Computed values

* rhombohedral Sn4As3 [R-3m], In substitutional on Sn (In_Sn) (3-fold site), 1 in every 16 substituted: GGA-PBE a 4.136 Å, unit cell dimension c 36.85 Å, average bond length at the dopant site (3 nearest neighbors) 2.826 Å, relative change in volume per atom -0.508 %
* tetragonal YCoGa5 [P4/mmm], Ca substitutional on Y (Ca_Y), 1 in every 4 substituted: GGA-PBE a 4.235 Å, unit cell dimension c 6.837 Å, average bond length at the dopant site (12 nearest neighbors) 2.996 Å, relative change in volume per atom 0.426 %
* hexagonal Ge3Si [P-6m2]: r²SCAN a 3.958 Å, unit cell dimension c 12.98 Å
* hexagonal WVO4 [P-6m2]: PBE+D3(BJ) a 2.787 Å, unit cell dimension c 9.815 Å
* Heusler TiCo2Sn, Ni substitutional on Co (Ni_Co), dopant: Ni, 25%: GGA-PBEsol a 6.009 Å, average bond length at the dopant site (8 nearest neighbors) 2.601 Å, relative change in volume per atom 0.279 %
* monoclinic SnGe2SiO8 [P2]: GGA-PBE a 4.416 Å, b-axis lattice constant 5.439 Å, unit cell dimension c 4.894 Å, mass per unit volume 5.935 g/cm³, mean nearest-neighbor separation 1.862 Å, lattice parameter β (conventional cell) 90.67 deg
* diarsenic triselenide, atomically thin sheet: GGA-PBEsol a 3.716 Å, b-axis lattice constant 9.388 Å, out-of-plane distance between the outermost atoms 5.659 Å
* rhombohedral TiSiC2 [R3m]: GGA-PBEsol a 3.170 Å, unit cell dimension c 15.99 Å